DFT results

Q: What does PBEsol on r²SCAN geometries give for a Bi atom occupying a Mo lattice site in Mo1 N1 in Pnma (rich limits from the elemental reference phases or the onset of spontaneous vacancy formation, neglecting secondary compound phases) (remark: not checked against measurements; the perfect host can distort, which makes this less sure)?
A: The dissolution energy of Bi from bulk Bi (Mo-rich) is 5.95 eV and the dissolution energy of Bi from bulk Bi (N-rich) is 4.88 eV.

Q: What does RPBE on r²SCAN geometries give for interstitial Ge in TiSi2 in Cmcm (remark: not checked against measurements; it pushes an atom of Si off its site)?
A: The solution energy of Ge relative to bulk Ge is 4.51 eV.